At the r²SCAN level, a near-interface Ge dangling-bond defect backed by one Ge and two Si at SiO2 on relaxed Si0.5Ge0.5(001) (0.5 Å into the Si0.5Ge0.5 from interface 2, total charge 0, reaction: Ge• + HCl → Ge-Cl + H) (remark: one path at one site in one model; not checked against measurements) shows a reaction energy from separated reactants to separated products of 1.17 eV.